Sb2OSeS (C2/m) by r²SCAN+rVV10 -> Δa/a0 in percent at a ΔV/V0 of 1% 0.46, axial strain εb (%) at a volume strain of 1% 0.15, percent c-axis strain at 1% volumetric strain 0.29
Na2Ti3O7 (P21/m) by DFT-r2SCAN -> Δa/a0 in percent at a ΔV/V0 of 1% 0.52, axial strain εb (%) at a volume strain of 1% 0.15, percent c-axis strain at 1% volumetric strain 0.33